Computed values

[DFT-HSE06] ZrHfO4 in P21, no. 4, (2+2) SL: mean interatomic distance between hafnium and its 7 nearest neighbouring atoms = 2.156 Å, mean interatomic distance between zirconium and its 7 nearest neighbouring atoms = 2.167 Å